Calculated properties

Calculations on a neutral V<sub>Ca</sub> center in Ca<sub>2</sub>Mg<sub>5</sub>As<sub>3</sub>N<sub>2</sub> [I4/mmm, No. 139] (periodic cell with 24 atoms) with r²SCAN yield a DOS within ~0.4 eV of E<sub>F</sub> of 0.571 states/eV per atom.
With OFR2, we obtain for ordered NiSi<sub>0.5</sub>Ge<sub>0.5</sub> [P2<sub>1</sub>, No. 4] a DOS within ~0.4 eV of E<sub>F</sub> of 0.413 states/eV per atom.
With HSE03, we obtain for Ti<sub>8</sub>Ta<sub>2</sub>Rh [P-1, No. 2] a DOS within ~0.4 eV of E<sub>F</sub> of 0.923 states/eV per atom.
Calculations on a neutral Ta<sub>W</sub> center (site 3 of 3) in TaW<sub>3</sub>Mo<sub>2</sub>N<sub>6</sub> [Cm, No. 8] (periodic cell with 36 atoms) with HSE12s yield a DOS within ~0.4 eV of E<sub>F</sub> of 0.394 states/eV per atom.
Calculations on Ba<sub>6</sub>Mg<sub>5</sub>Ag [Cmmm, No. 65] with r²SCAN yield a DOS within ~0.4 eV of E<sub>F</sub> of 0.919 states/eV per atom.
With r²SCAN, we obtain for V<sub>2</sub>S<sub>3</sub> [P-1, No. 2] a DOS within ~0.4 eV of E<sub>F</sub> of 0.439 states/eV per atom, a spin polarisation in the vicinity of the Fermi level of 93.52 % and a largest local spin magnetic moment μ<sub>spin</sub> of 1.961 μB.
Calculations on a neutral O interstitial in W4MoO12 [I4/mmm] (34-atom cell) with HSE yield a DOS within ~0.4 eV of E<sub>F</sub> of 0.196 states/eV per atom, a spin polarisation in the vicinity of the Fermi level of -21.43 % and a largest local spin magnetic moment μ<sub>spin</sub> of 1.220 μB.
Calculations on Cs substituting for Ba in BaCuSi [P213] (1 in 8) with GGA-PBEsol yield a DOS within ~0.4 eV of E<sub>F</sub> of 0.541 states/eV per atom.
With rVV10, we obtain for a Sn<sub>Bi</sub> center in Ni<sub>5</sub>GaBi [P4/mmm, No. 123] (1-in-4 replacement) a DOS within ~0.4 eV of E<sub>F</sub> of 0.778 states/eV per atom.
With DFT-LDA, we obtain for a Fe<sub>Pt</sub> center (next to 12 Pt) in CrPt<sub>7</sub> [Fm-3m, No. 225] (14.3% Fe-doped) a DOS within ~0.4 eV of E<sub>F</sub> of 1.074 states/eV per atom, a spin polarisation in the vicinity of the Fermi level of 7.33 %, a total spin moment m<sub>s</sub> of the cell of 7.096 μB and a largest local spin magnetic moment μ<sub>spin</sub> of 3.284 μB.
With GGA-PBEsol, we obtain for monoclinic CoNiPtSi₃ [Pm, no. 6] a DOS within ~0.4 eV of E<sub>F</sub> of 0.266 states/eV per atom and an enthalpy of mixing ΔH<sub>mix</sub> from the P21/m end members CoNi<sub>2</sub>Si<sub>3</sub> and CoPt<sub>2</sub>Si<sub>3</sub> of 8.806 meV per atom.
Calculations on Sr<sub>2</sub>Au<sub>6</sub>AgZn [C2/m, No. 12] with BLYP yield a DOS within ~0.4 eV of E<sub>F</sub> of 0.352 states/eV per atom.
With r²SCAN+rVV10+SOC, we obtain for a Bi<sub>Ti</sub> center (site 2 of 2) in TaTi<sub>2</sub>SnSe<sub>8</sub> [P3m1, No. 156] (16.7% Bi-doped) a DOS within ~0.4 eV of E<sub>F</sub> of 0.318 states/eV per atom.
With TM, we obtain for Co<sub>5</sub>Pt<sub>3</sub>Ni<sub>6</sub> [P3m1, No. 156] a DOS within ~0.4 eV of E<sub>F</sub> of 1.164 states/eV per atom, a spin polarisation in the vicinity of the Fermi level of -67.35 % and a largest local spin magnetic moment μ<sub>spin</sub> of 1.876 μB.
With r²SCAN, we obtain for ordered La<sub>4</sub>AlSbSe<sub>0.5</sub>S<sub>1.5</sub> [C2/m, No. 12] a DOS within ~0.4 eV of E<sub>F</sub> of 0.514 states/eV per atom and an enthalpy of mixing ΔH<sub>mix</sub> from the P2/m end members La<sub>4</sub>AlSbSe<sub>2</sub> and La<sub>4</sub>AlSbS<sub>2</sub> of 0.971 meV per atom.
With r²SCAN, we obtain for a neutral V<sub>Zn</sub> center in TaPd<sub>9</sub>Zn<sub>2</sub> [P4/mmm, No. 123] (periodic cell with 48 atoms) a DOS within ~0.4 eV of E<sub>F</sub> of 0.721 states/eV per atom.